compound; space group; method; atomic volume [Å3/atom]
BiZn3Sr3As2H3; No. 146; PET-OMat-S (machine-learned potential); 20.3